First-principles data

r2SCAN on HSE06 geometries run on hexagonal La2O3 (P-3m1), F incorporated on the O sublattice (FO), charge 0, spin 1/2, on the O site with 6 La at a mean 2.73 Å, about C3v symmetry, nucleus: La with 7 O at 2.33 to 2.75 Å, 3.86 Å from the atom with the most spin, mean of 3 alike (remark: hardly checked against measurements for such a metal; this charge is never the stable one; the defect's images may have set the spin's place; the orbital term is left out, and may be large; the isotropic part lacks core polarization) finished: isotropic part of the ¹³⁹La hyperfine tensor = 13.4 MHz, anisotropic ¹³⁹La hyperfine coupling constant b (A∥ = a + 2b) = 0.24 MHz